Q: What does DFT (PBEsol) give for the (100) surface plane of TiVSi₂ (space group Immm, No. 71) (d_slab = 5.1 Å)?
A: The surface energy per unit area is 2.1 J m-2.

Q: What does MACE-MPA-0 (machine-learned potential) give for a Se atom occupying a N lattice site (SeN) (site 1 of 2) in beta-trigermanium tetranitride (space group P6₃/m, No. 176) (on 1 of 16 sublattice sites)?
A: The energy of substitution is 2.3 eV.

Q: What does PBE0@PBE give for the (101) surface plane of ordered Ca₂Si₀.₅Ge₀.₅ (space group P4/mmm, No. 123) (d_slab = 12.3 Å)?
A: The calculated E_gap is 1.8 eV.

Task: estimate the DFT (r2SCAN) result for the (110) surface plane of rutile titanium(IV) oxide (d_slab = 6.5 Å).
Answer: calculated E_gap 2.8 eV
Experimentally, bulk TiO2 (rutile, P42/mnm) has a band gap of 3.0 eV (direct).

Task: estimate the DFT (PBE) result for a neutral C vacancy defect (VC) (site 3 of 4) in MoSi₃C₄ (space group P3m1, No. 156) (periodic cell with 32 atoms).
Answer: electronic DOS in a window of about ±0.4 eV centered on the Fermi energy 0.278 states/eV per atom

Task: estimate the rev-vdW-DF2 result for the (110) surface plane of indium monoantimonide (d_slab = 9.2 Å).
Answer: VBM depth below vacuum 4.7 eV
Measurements on it find an ionisation energy of 4.77 eV (single crystal, (110) face, 300 K, p-type, 5e14 cm-3, photoelectric emission).

Task: estimate the optB88-vdW result for the (010) surface plane of ordered NbAs₀.₅P₀.₅ (space group Imm2, No. 44) (d_slab = 6.8 Å).
Answer: electron work function 4.8 eV

Q: What does DFT (PBEsol) give for a Mn atom occupying a Ti lattice site (MnTi) in C54 titanium disilicide (on 1 of 12 sublattice sites)?
A: The unit cell dimension a is 4.726 Å, the cell parameter along the b axis is 8.130 Å, the unit-cell parameter c is 8.470 Å, the average distance from the dopant site to its 10 nearest neighbors is 2.605 Å and the per-atom volume change ΔV/V0 is -1.655 %.

Q: What does r²SCAN+rVV10 give for ordered PtSe₁.₅Te₀.₅ (space group P3m1, No. 156)?
A: The electronic DOS in a window of about ±0.4 eV centered on the Fermi energy is 0.288 states/eV per atom.

Task: estimate the r²SCAN+rVV10 result for PtOSe (space group P3m1).
Answer: calculated E_gap 0.2 eV

Task: estimate the DFT (PBE) result for Sc3InGaN5 (space group Cm).
Answer: average bond length from In to its 6 closest atoms 2.321 Å and average bond length from Ga to its 6 closest atoms 2.217 Å

Q: What does WC give for Mn₃Ge (space group Pm-3m, No. 221)?
A: The net magnetization is 1.3 Bohr magnetons per atom.
In experiments on Mn3Ge (D0_22, I4/mmm), the saturation moment per atom is 0.23 μB (298 K, composition Mn3.4Ge).

Task: estimate the PBE+D3(BJ) result for the (100) surface plane of Li₃Mg₂ (space group C2/m, No. 12) (d_slab = 7.2 Å) (remark: doubtful: it includes the strain energy of another functional's geometry).
Answer: surface energy per unit area 1.0 J m-2

Q: What does PW91 give for the (010) surface of HfZrN2 (space group C2/m) (4.8 Å film) (remark: doubtful: it includes the strain energy of another functional's geometry)?
A: The surface energy per unit area is 2.9 J m-2.

Q: What does PBE0 give for a Si atom occupying a N lattice site (SiN) in body-centered tetragonal lithium boronitride (on 1 of 8 sublattice sites) (remark: doubtful)?
A: The calculated width of the largest electronic gap close to EF is 1.445 eV, the net spin magnetisation per cell is 0.000 μB and the largest local spin magnetic moment μ_spin is 0.001 μB.

Q: What does DFT (r2SCAN) give for the (110) surface plane of C49 zirconium disilicide (d_slab = 14.3 Å) (remark: doubtful: it includes the strain energy of another functional's geometry)?
A: The surface energy per unit area is 1.9 J m-2.